LiTaO3 (R3c), LiNbO3-type structure, in shear on (0001) along [-1100], other stresses relaxed
functional: RPBE
remark: not checked against measurements; the functionals may not fail in the same way; in r2SCAN an instability sets in before the peak
engineering shear strain γ at the ideal shear strength: 11.3 %

free-standing (110) slab of tetragonal (P42/nmc) Hf0.5Zr0.5O2 with 8 cation layers, indexed on a 3.6 × 3.6 × 5.2 Å cell, Hf and Zr in alternate planes, bare
functional: one-shot HSE06 on r2SCAN+rVV10 orbitals and geometries
remark: not checked against measurements; it may have no barrier to the lower form; only metastable
γ_surf (mean of both faces): 1.6 J m-2
excess energy over the monoclinic bulk crystal (space group P21/c): 458.6 meV per cation

dissociation of adsorbed CH3O into adsorbed CH3 and O on the Ni/Si-terminated NiSi(111) surface
functional: harmonic transition-state theory on optB88-vdW//rev-vdW-DF2
remark: the same calculation in rev-vdW-DF2 missed its lab check on barriers
log10 k_fwd (s⁻¹) at 200 °C: -1.6
log10 k_fwd (s⁻¹) at 300 °C: 1.1
log10 k_fwd (s⁻¹) at 400 °C: 3.0
log10 of the backward rate constant in site⁻¹ s⁻¹ at 300 °C and unit coverages: -11.2

hydroxylated anatase TiO2(001), with 4.7 terminal OH per nm², C atom (in C6H19N2Si, which has no bond to the surface; bonded to 3 H and Si; C-Si 1.85 Å) of reacted SiMe2(NMe2)2 (turned into C6H19N2Si (with H from the slab, with no bond to the surface)), coverage 0.78 per nm²
functional: HSE06 ΔSCF on r2SCAN+rVV10 geometries
remark: not checked against measurements; the real surface's full reconstruction is left out; other products may be lower
C 1s XPS chemical shift vs. C bonded to 3 H and one Si in gas-phase BDMADMS: 0.92 eV

3C-SiC (F-43m) with N on 3.12% of the Si sites (1.5×10²¹ cm⁻³), periodic array of neutral dopants, at the undoped r2SCAN lattice, site symmetry 3m, no spin-orbit coupling
functional: LAK on r2SCAN geometries
remark: not checked against measurements; one dopant per cell can't show mixed charge states
number of free charge carriers in the host bands per impurity atom: 0.00

the gas-phase reaction TaHF4 → TaF3 + HF
functional: CCSD(T)//PBE0-D3(BJ)
remark: not checked against measurements
enthalpy of reaction at 298 K: 274.2 kJ mol⁻¹

amorphous SiO2 with 4.1 OH per nm², N atom (in C3H10N, which has no bond to the surface; bonded to H and 3 C; donating an H bond to O) of reacted NMe3 (turned into C3H10N (with H from the slab, with no bond to the surface)), coverage 0.69 per nm²
functional: HSE06 ΔSCF on r2SCAN+rVV10 geometries
remark: its lab check passed, but had no case like this; one small patch, and a learned potential made the glass; the surface is metastable, as it has a lower form; other products may be lower
BE(N 1s) relative to E_vac of the surface prior to adsorption (single-line experimental calibration): 407.51 eV

amorphous In-Ga-Zn oxide (In:Ga:Zn = 3:2:1), In atom (bonded to 5 O; to 6 O without the defect; 2.49 Å from the defect) at interstitial H (charge -1; as H on metal; nearest metals Ga at 1.6 Å, In at 2.5 Å, In at 2.7 Å, Ga at 3.2 Å and Ga at 3.3 Å)
functional: LAK on r2SCAN geometries
remark: such values missed their lab check, which had only other elements; a learned potential made the glass; usually not the lowest form at this charge; includes a lasting rearrangement of the glass
nuclear quadrupole interaction constant C_Q(¹¹⁵In): 175 MHz